With ωB97M-V//ωB97X-D3(BJ), we obtain for the gas-phase dissociative ionization e⁻ + Al(AsH3) → Al⁺ + AsH3 + 2 e⁻ (remark: not checked against measurements) a minimum energy thermochemically required for the reaction at 0 K of 5.81 eV.
Calculations on the gas-phase dissociative ionization e⁻ + Ta(O)Me2 → TaMe2 + O⁺ + 2 e⁻ with PBE0-D3(BJ)//ωB97X-D3(BJ) (remark: not checked against measurements) yield a minimum energy thermochemically required for the reaction at 0 K of 22.03 eV.